DFT results

When RbCsMgCl4 [#107] is calculated with GGA-PBEsol, the theoretical E_gap is 4.9 eV. When Mn2GeTe4 [#121] is calculated with r²SCAN (remark: doubtful: it relaxed to a cell whose proportions differ from the given one's by over 8%), the total magnetic moment per atom is 0.0 μB/atom. When Zr2PdSb3 [#115] is calculated with HSE, the enthalpy of formation is -0.7 eV atom⁻¹. We ran HSE on anticotunnite Li2O (uniaxial [100] strain of +1.6%) and found that its theoretical Eg (direct) is 7.528 eV, its E_strain is 1.035 meV/atom and its uniaxial stress (tension positive) is 2.791 GPa. We ran r2SCAN+rVV10 on CoPt3 [Pm-3m] (+1.5% biaxial strain in the (001) plane) (remark: doubtful: the run may have ended in a false, metastable or unconverged electronic or spin state) and found that its density of electronic states g(E) within roughly 0.2 eV on either side of the Fermi level is 1.389 states/eV per atom, its mean carrier speed at the Fermi energy is 3.014 10⁵ m/s, its spin polarization near EF is -54.91 % and its largest on-site spin moment is 2.261 μB. When unstrained CoPt3 (L1_2 ordered, Pm-3m) is measured, the ordered moment is 1.64 μB (for Co, bulk, chemically ordered, polarized neutron scattering). When FeGa2Se4 [#111] is calculated with r2SCAN+SOC (remark: not the ground state), the total magnetic moment per atom is 0.6 μB/atom. We ran PET-MAD-S 1.6 (machine-learned potential) on CaMg2Al2N4 [#8] (remark: without LO-TO splitting) and found that its ω_max(Γ) is 807 cm-1. We ran SevenNet-l3i5 (machine-learned potential) on MgGe4Se5 [#12] and found that its enthalpy of formation is -0.4 eV atom⁻¹.